At the r2SCAN+rVV10//rev-vdW-DF2 level, HCOOH(ads) → COOH(ads) + H(ads) on Mo(110) at a F precoverage of 7.1 nm⁻² (1.12 nm² cell) (remark: the same calculation in rev-vdW-DF2 missed its lab check on clean surfaces' barriers; the barrier may be too high, as the path starts above the reactants' lowest state; the layer rearranges into a higher form than its reference, and a lower one may exist) shows a reverse activation barrier from the separately adsorbed products of 0.57 eV and an energy of the transition state less that on the clean surface, both relative to the gas of 0.13 eV.
According to RPBE//rev-vdW-DF2, RuOF(ads) → RuO(ads) + F(ads) on Ru(0001) at a B precoverage of 23.6 nm⁻² (1.02 nm² cell) (remark: the surface itself rearranges; the layer rearranges into a lower form than its reference; the layer has a lower arrangement that the search missed; the search may have missed a lower arrangement of the layer; only an estimate, as no saddle converged) has a reverse activation barrier from the separately adsorbed products of 1.16 eV.
According to r2SCAN+rVV10//rev-vdW-DF2, HF* → F* + H* on F-precovered Rh(111) (13.9 F atoms/nm²) (1.01 nm² cell) (remark: the same calculation in rev-vdW-DF2 missed its lab check on clean surfaces' barriers; an adsorbed atom has sunk below the surface; the products may have a lower form, or attract; the slab's lower magnetic state isn't used) has a reverse activation barrier from the separately adsorbed products of 0.01 eV.
At the r2SCAN+rVV10//rev-vdW-DF2 level, the reaction Mo(N(CH3)2)4* → Mo(N(CH3)2)3* + N(CH3)2* on Si-terminated tetragonal MoSi2(112) precovered with 15.7 Si per nm² (1.65 nm² cell) (remark: the same calculation in rev-vdW-DF2 missed its lab check on clean surfaces' barriers; the surface itself rearranges; an adsorbed state may be short-lived; the layer rearranges into a lower form than its reference; the barrier may be too high, as the path starts above the reactants' lowest state; the search may have missed a lower arrangement of the layer; the layer is metastable) shows a reverse activation barrier from the separately adsorbed products of 2.07 eV.
At the r2SCAN+rVV10//rev-vdW-DF2 level, the reaction Si2H6* + Br* → SiH3SiH2* + HBr* on Si-terminated C54-TiSi2(111) precovered with 8.8 Br per nm² (1.36 nm² cell) (remark: the same calculation in rev-vdW-DF2 missed its lab check on clean surfaces' barriers; the surface itself rearranges; an adsorbed state may be short-lived; the layer rearranges into a higher form than its reference, and a lower one may exist; the layer has a lower arrangement that the search missed; the barrier may be too high, as the path starts above the reactants' lowest state; the layer rearranges into a lower form than its reference; the search may have missed a lower arrangement of the layer; may include a further rebuilding of the surface; the layer is metastable) shows a reverse activation barrier from the separately adsorbed products of 0.76 eV.
At the r2SCAN+rVV10//rev-vdW-DF2 level, the reaction IrF* → Ir* + F* on Ir(211) precovered with 11.0 O per nm² (1.09 nm² cell) (remark: the same calculation in rev-vdW-DF2 missed its lab check on clean surfaces' barriers; the layer rearranges into a higher form than its reference, and a lower one may exist; an adsorbed state may be short-lived; the barrier may be too high, as the path starts above the reactants' lowest state; the search may have missed a lower arrangement of the layer) shows a reverse activation barrier from the separately adsorbed products of 0.30 eV.